Computed values

CeBS3 in Pna21 by DFT-r2SCAN → closest B–S contact distance 1.80 Å, closest Ce–S contact distance 2.89 Å
Cd3AsI2Br in Pm by r2SCAN+rVV10 → maximum phonon frequency 257 cm-1, highest zone-center longitudinal optical phonon frequency 257 cm-1, average phonon frequency 98 cm-1, Debye temp. (from avg. phonon frequency) 188 K, max. phononic bandgap width 37 cm-1, ZPVE 18.2 meV per atom